Simulation summary

crystal & space group & system & functional & remark & result \\
\hline
clean Cu(111) surface & - & reaction Si(nPr)(OMe)3 → Si(nPr)(OMe)2* + OMe* (Si(nPr)(OMe)3 = trimethoxy(propyl)silane), simulation cell cross-section 1.48 nm² & optB88-vdW//r²SCAN+rVV10 & not checked against measurements & reaction energy from the separated reactants to the adsorbed products, with the surface annealed -0.17 eV \\
monoclinic HfO2 & P21/c & Re on Hf's site, net spin 3 μB at charge 0 and 2 μB at charge -1 & HSE06 hybrid DFT & such energies were too low in their lab check & vertical transition energy for radiative electron capture, initial charge state 0 0.25 eV; vertical photoionization energy for electron emission from charge state -1 1.91 eV \\
H interstitial in amorphous In2O3 & - & mean over samples & HSE06 + transition-state theory with r²SCAN prefactors & a learned potential made the glass; the activation energy is too high, to judge by measurements & log10 D (cm²/s) at 100 °C, E_F at the CBM, with trapping in charge state -1 -18.2; log10 D (cm²/s) at 200 °C, E_F at the CBM, with trapping in charge state -1 -14.7; log10 D (cm²/s) at 300 °C, E_F at the CBM, with trapping in charge state -1 -12.4; log10 D (cm²/s) at 400 °C, E_F at the CBM, with trapping in charge state -1 -10.8 \\
amorphous In-Ga-Zn oxide (In:Ga:Zn = 4:2:3) & - & O atom (bonded to 1 Ga and 1 Zn; to 1 In, 1 Ga and 1 Zn without the defect; 2.16 Å from the defect) at an O vacancy (charge +2; the missing O was bonded to 1 In, 2 Ga and 1 Zn; nearest metals In at 2.2 Å, Ga at 2.2 Å, Ga at 2.4 Å, Zn at 3.1 Å and Ga at 3.2 Å) & r2SCAN meta-GGA & such values missed their lab check; a learned potential made the glass; the structure isn't a minimum in HSE06; the sign means little, as η is near 1 & electric quadrupole coupling constant C_Q of the O-17 nucleus 4.51 MHz; EFG tensor asymmetry 0.96 \\
amorphous gallium zinc oxide with an atomic Ga:Zn ratio of 1:1 & - & Ga atom (neighbours O at 1.84, 1.86, 1.89 and 1.97 Å; nearest metal Zn at 3.02 Å; 2.04 Å from the defect) at an O vacancy (charge +2; the missing O was bonded to 2 Ga and 1 Zn; nearest metals Ga at 1.9 Å, Ga at 2.0 Å, Zn at 2.2 Å, Zn at 3.1 Å and Ga at 3.2 Å) & r²SCAN ΔSCF & not checked against measurements; a learned potential made the glass; without the cell's charged background, about 0.2 eV higher per unit of positive charge & core-electron binding energy shift ΔCEBE of Ga 2p from the Ga mean in the defect-free film 0.80 eV \\
CNH2* → NH2* + C* on Si-terminated TiSi2(111) in the C54 structure & - & - & RPBE//rev-vdW-DF2 & - & activation energy from the adsorbed reactant 0.51 eV \\
F-terminated amorphous Al2O3 (7.2 F nm⁻²) & - & surface Al atom (bonded to F and 4 O, and to N of the adsorbate; 1.6 Å below the adsorbate-free surface's top heavy atom) beside intact adsorbed trisilylamine, adsorption density 0.90 nm⁻² & HSE06 ΔSCF on r²SCAN+rVV10 geometries & its lab check passed, but had no case like this; one small patch, and a learned potential made the glass; the surface is metastable, as it has a lower form; its calibration, in a metal, may not carry over & Al 2p3/2 core-electron binding energy (CEBE) from the adsorbate-free substrate's vacuum level on a scale anchored to one measured line 81.74 eV \\
Fd-3m germanium host with bismuth impurities at 3.12% occupancy of the Ge site (1.4×10²¹ cm⁻³) & - & periodic neutral impurities, r2SCAN lattice of the undoped host, spin-orbit coupling neglected, conduction band minimum taken at the L point & HSE06 on r²SCAN geometries & not checked against measurements & conduction band energy at the Γ point with respect to the CBM in the pristine host -0.047 eV; doping shift ΔE_Γ − ΔE_c of the CB valley at Γ relative to the band edge 0.015 eV; energy separation of the Δ valley at 0.81 ΓX from the conduction band edge in the undoped material 0.323 eV; Δ-valley shift with respect to the CB edge due to doping (valley at 0.81 of Γ→X) -0.041 eV \\
cubic rocksalt (B1) GaN with 16.7% scandium substitution on the cation sublattice & - & zero pressure, one Ga40Sc8N48 SQS & HSE06 on r²SCAN+rVV10 geometries & this method missed its lab check & calculated energy band gap (counting any defect levels) 2.52 eV \\
cubic rocksalt (B1) Ga0.75Sc0.25N with 8.33% boron substitution on the cation sublattice & - & zero pressure, one Ga32Sc12B4N48 SQS & DFT-LDA & the same calculation in r2SCAN+rVV10 missed its lab check & energy relative to the wurtzite phase 404.9 meV per formula unit \\
a-In–Ga–Zn–O with cation ratio In:Ga:Zn = 3:1:1 & - & Zn atom (bonded to 4 O; 3.60 Å from the defect) at an O vacancy holding one H (charge +1; as H on metal; the missing O was bonded to 3 In and 1 Ga; nearest metals Ga at 1.7 Å, In at 2.3 Å, In at 2.6 Å, In at 2.7 Å and In at 3.3 Å) & r2SCAN meta-GGA & such values missed their lab check; a learned potential made the glass & ⁶⁷Zn quadrupole coupling C_Q (eQV_zz/h) 32.4 MHz; EFG tensor asymmetry 0.24 \\
vitreous Hf2Si2O5N2 & - & reaction Si-O + H2O → Si-OH + H-O of one molecule with one Si-O bond, at one 1.7 Å bond picked as typical, with the attacked Si bonded to 3 O and 1 N, and the leaving O to 2 Si and 1 Hf at angles of 121° and 127° to the bond, at the transition state & r²SCAN+rVV10 & a learned potential made the glass; other bonds change too & partial charge of the attacked silicon from Bader analysis 3.09 e; Bader charge q(O) of the leaving atom -1.49 e; Bader charge of the molecule-derived O -1.34 e; net atomic charge of the transferred H from Bader analysis 0.67 e \\
gas-phase reaction InH2(OMe) → InH2 + OMe & - & - & CCSD(T)//PBE0-D3(BJ) & not checked against measurements & bond dissociation energy at 298 K (as an enthalpy) 332.9 kJ mol⁻¹ \\
CH3OH/Ru(10-15) & - & - & detailed balance with unit sticking on rev-vdW-DF2 & this method missed its lab check on binding energies & log10 of the desorption rate constant in s⁻¹ at 200 °C 5.9; log10 of the desorption rate constant in s⁻¹ at 300 °C 7.6; log10 of the desorption rate constant in s⁻¹ at 400 °C 8.8 \\
interstitial H in amorphous InGaZnO4 of low density (5.53 g/cm³) & - & 168-atom sample no. 1 & r²SCAN + transition-state theory & a learned potential made the glass; the activation energy is too high, to judge by measurements & log10 D (cm²/s) at 100 °C, E_F at the CBM, with trapping in charge state -1 -16.5; log10 D (cm²/s) at 200 °C, E_F at the CBM, with trapping in charge state -1 -13.3; log10 D (cm²/s) at 300 °C, E_F at the CBM, with trapping in charge state -1 -11.2; log10 D (cm²/s) at 400 °C, E_F at the CBM, with trapping in charge state -1 -9.8 \\
gaseous SnCl4(PMe3)⁻ & - & doublet, anion of: tetrachloro(trimethylphosphine)tin & ωB97X-D3(BJ) & - & largest Cl–Sn–P bond angle 89 deg \\